According to r2SCAN+rVV10, tetragonal CsCdSb (P4/nmm) has a bulk modulus K of 22 GPa. According to r2SCAN meta-GGA, hexagonal HfNb2C3 (P6_3/mmc) has a bulk modulus K of 287 GPa. According to r2SCAN+U, tetragonal manganese(II) fluoride (I4_1/amd) has a bulk modulus K of 74 GPa. As measured, MnF2 (rutile, P42/mnm) has a bulk modulus of 89.81 GPa (298 K, adiabatic, Hill average from single-crystal elastic constants, ultrasonic pulse). At the r2SCAN meta-GGA level, cubic NiCuZnSn (F-43m) shows a bulk modulus K of 133 GPa. According to r2SCAN+rVV10, rhombohedral CsCu4As2 (R-3m) has a bulk modulus K of 65 GPa. At the r2SCAN meta-GGA level, tetragonal Pr2NiO4 (I4/mmm) shows a bulk modulus K of 169 GPa. At the r2SCAN meta-GGA level, tetragonal Ba2FeTiO6 (I4/mmm) shows a bulk modulus K of 139 GPa. At the GGA-PBEsol level, tetragonal Re5IrAl7 (I4mm) shows a bulk modulus K of 220 GPa. At the r2SCAN meta-GGA level, monoclinic La4Gd12Al16O47 (Pm) shows a bulk modulus K of 192 GPa. At the r2SCAN+rVV10 level, tetragonal Cs2K2Mg3F10 (I4/mmm) shows a bulk modulus K of 58 GPa. At the r2SCAN meta-GGA level, hexagonal molybdenum tetraboride (P6_3/mmc) shows a bulk modulus K of 289 GPa. At the r2SCAN meta-GGA level, rhombohedral Fe2Ir3 (R-3m) shows a bulk modulus K of 275 GPa. According to r2SCAN meta-GGA, orthorhombic ZnAl2SiN4 (Pmn2_1) has a bulk modulus K of 212 GPa. According to r2SCAN meta-GGA, orthorhombic InAl2BO6 (Pnma) has a bulk modulus K of 211 GPa. According to r2SCAN+rVV10, monoclinic Pb2Ac2O7 (P2_1) has a bulk modulus K of 121 GPa. According to r2SCAN meta-GGA, VCoB3 (Cmcm) has a bulk modulus K of 306 GPa. At the r2SCAN meta-GGA level, hexagonal Ti2TaAuC2 (P6_3/mmc) shows a bulk modulus K of 207 GPa. According to r2SCAN meta-GGA, paramelaconite (Cu4O3) has a bulk modulus K of 140 GPa. According to r2SCAN+rVV10, orthorhombic Tl2TiO5 (Pnma) has a bulk modulus K of 131 GPa. At the r2SCAN meta-GGA level, tetragonal Lu6Zr21C26 (I4mm) shows a bulk modulus K of 201 GPa. At the r2SCAN+rVV10 level, tetragonal Ba2La8Al2Sb2O3 (P4/mmm) shows a bulk modulus K of 59 GPa. According to r2SCAN+rVV10, monoclinic silica (C2) has a bulk modulus K of 16 GPa. When SiO2 (phase not stated) is measured, the bulk modulus is 38 GPa (silica). At the r2SCAN meta-GGA level, triclinic Na2Ti2SbO3(PO4)3 (P-1) shows a bulk modulus K of 97 GPa. According to r2SCAN+rVV10, trigonal HfCdB (P-3m1) has a bulk modulus K of 127 GPa. At the r2SCAN+rVV10 level, LiTlBa2Mg4W2O8(PO4)4 (C2) shows a bulk modulus K of 84 GPa. At the GGA-PBEsol level, tetragonal Nb5In2Te2 (I4/mmm) shows a bulk modulus K of 77 GPa. At the GGA-PBEsol level, cubic RbWO3 (Pm-3m) shows a bulk modulus K of 217 GPa. At the r2SCAN meta-GGA level, orthorhombic ordered Mg0.5Cd0.5As2 (F222) shows a bulk modulus K of 43 GPa. According to r2SCAN+rVV10, CuHg2AlTe4 (I-4) has a bulk modulus K of 50 GPa. At the r2SCAN meta-GGA level, trigonal Mg4PoSe3 (P-3m1) shows a bulk modulus K of 58 GPa. At the r2SCAN meta-GGA level, PbCd3Si2O9 (P21/c) shows a bulk modulus K of 120 GPa. According to r2SCAN meta-GGA, monoclinic Pd2GaGe (P2_1) has a bulk modulus K of 134 GPa.